DFT results

Formula & Functional & Remark & Electronic reaction energy [eV] & Reaction free energy with each gas at 1 bar (200 °C) [eV] & Reaction free energy with each gas at 1 bar (300 °C) [eV] & Reaction free energy with each gas at 1 bar (400 °C) [eV] \\
\hline
balanced reaction W(C6H6)2(g) + 18 CH3CH2OH(g) ⟶ W(s) + 12 CH4(g) + 18 CH3CHO(g) & RPBE//rev-vdW-DF2 & this method missed its lab check, putting depositions too far uphill & -2.95 & -13.35 & -15.09 & -16.83 \\